{"formula": "bare Mo(110)", "case": "surface Mo atom (bonded to 10 Mo, and to Cl and Si of the adsorbate; 0.1 Å above the adsorbate-free surface's top heavy atom; one of 5 alike) beside reacted Si2Cl6 (split into 2 × ClSi (on Mo) and 4 × Cl (on Mo)), coverage 0.89 per nm²", "xc": "PBEsol ΔSCF on r2SCAN+rVV10 geometries", "remark": "its lab check passed, but had no case like this; other products may be lower", "Mo 3d5/2 BE (vs. E_F, one-point calibration to experiment) [eV]": 227.85, "Mo 3d5/2 binding energy shift relative to the substrate peak [eV]": -0.05}